DFT results

Q: What does v2-sregTM give for a (100) film of ZrNb2C2 (about 10 Å thick (on the ordered crystal's own axes), with Ge for the outermost C)?
A: The work function is 4.6 eV.

Task: estimate the r2SCAN result for a neutral Zn vacancy (V_Zn) in MnCoPtZn (F4̄3m, cubic) (32-atom cell, from the pure elements).
Answer: formation energy 2.6 eV

Task: estimate the HSE06 result for a neutral S vacancy (V_S) (site 7 of 9) in Ta₂W₃S₉Se (R3m, rhombohedral) (45-atom cell, from the pure elements) (remark: doubtful: it includes the strain energy of another functional's geometry).
Answer: formation energy 2.6 eV

Q: What does HSE06 give for the (11-20) surface of LiTl2GaF6 (P-3m1) (11.7 Å film)?
A: The ionization potential is 8.2 eV.

Task: estimate the r2SCAN result for Mg4IrCu (I422).
Answer: lattice constant a 6.335 Å and lattice constant c 5.374 Å

Task: estimate the HISS result for Al on the Zn site (Al_Zn) (4-fold site) in Sr₃Cu₃Zn₈ (Immm, orthorhombic) (12.5% Al).
Answer: density of states within about 0.4 eV of the Fermi level 0.324 states/eV per atom

Task: estimate the r2SCAN result for a neutral At interstitial in LaNiO6At (P312) (27-atom cell) (remark: doubtful).
Answer: net spin moment of the cell 1 μB and largest spin moment on one atom 0.438 μB

Task: estimate the r2SCAN result for Lu on the La site (Lu_La) (next to 4 Ag and 8 Si) in La₂AgSi₃ (Fmmm, orthorhombic) (1 in 8).
Answer: substitution energy 0.8 eV

Task: estimate the PBEsol result for F substituting for C in Zr2C (C2/m) (1 in 12).
Answer: substitution energy -1.2 eV

Q: What does r2SCAN give for Mo on the Cu site (Mo_Cu) in CuSiO₃ (Pmma, orthorhombic) (1 in 6) (remark: not the ground state; doubtful: it includes the strain energy of another functional's geometry)?
A: The substitution energy is 0.8 eV.

Q: What does HSE06@PBE give for wurtzite MgSe (P63mc)?
A: The calculated widest gap near the Fermi level is 3.642 eV and the calculated gap between filled and empty levels is 3.642 eV.
As measured, MgSe (zinc blende, F-43m) has a band gap of 4.05 eV (300 K).

Q: What does HSE06 give for La2Zn6SiGe (Amm2)?
A: The density of states within about 0.4 eV of the Fermi level is 0.217 states/eV per atom, the shear modulus (Hill average) is 60.14 GPa, the Young's modulus (Hill average) is 143.3 GPa, the highest zone-centre vibration of the computed cell is 318.8 cm⁻¹, the Poisson's ratio (Hill average) is 0.192 and the longitudinal speed of sound in a polycrystal is 4.887 km/s.

Q: What does PBEsol give for neutral Ag on the Cu site (Ag_Cu) in AuAgCu₂ (Pmmm, orthorhombic) (32-atom cell, from the pure elements)?
A: The formation energy is 0.1 eV.

Task: estimate the r2SCAN result for CrBO4 (I-4).
Answer: largest spin moment on one atom 1.053 μB

Task: estimate the vdW-DF-C09 result for orthorhombic perovskite ZnGeO₃(100) surface (7.6 Å film) (remark: doubtful: it includes the strain energy of another functional's geometry).
Answer: surface energy 1.6 J/m²

Task: estimate the LDA result for Cl on the Br site (Cl_Br) in CsScMnBr₆ (P312, trigonal) (16.7% Cl).
Answer: net spin moment of the cell 5 μB and largest spin moment on one atom 4.771 μB